Calculated properties

r2SCAN meta-GGA predicts that Sc2Ti3B2C4 (P63/mmc) has a mass density of 4.34 g/cm3, an E_compound − E_competing phases of 43 meV atom⁻¹, an atomization energy per atom of 6.76 eV per atom and a total DOS at the Fermi energy of 0.23 per eV per atom.